- AlH2(N(CH3)3)(ads) → AlH2(ads) + N(CH3)3(ads) on Al3Sc(111) (Al/Sc-terminated): r2SCAN+rVV10//rev-vdW-DF2 (remark: the same calculation in rev-vdW-DF2 missed its lab check) energy barrier for the surface reaction from the adsorbed initial state 0.75 eV
- conversion of surface-bound Si2H6 to surface-bound SiH3SiH2 and one H adatom on Rh(111) with acac preadsorbed at an areal density of 1.9 nm⁻², 1.57 nm² cell, acac: acetylacetonate: rev-vdW-DF2 (remark: this method missed its lab check on clean surfaces' barriers; an adsorbed state may be short-lived; only a state on top of the layer, and a chemisorbed one may have been missed; it may split as it lands; the saddle is mainly another motion than the bond's breaking) energy barrier for the surface reaction from the adsorbed initial state 0.42 eV
- CH2CO* → CH2* + CO* on Mo(111): r2SCAN+rVV10//rev-vdW-DF2 (remark: the same calculation in rev-vdW-DF2 missed its lab check) energy barrier for the surface reaction from the adsorbed initial state 0.51 eV, ETS relative to the gas-phase reactant -2.40 eV
- IrF* → Ir* + F* on Ir(211): RPBE//rev-vdW-DF2 energy barrier for the surface reaction from the adsorbed initial state 0.88 eV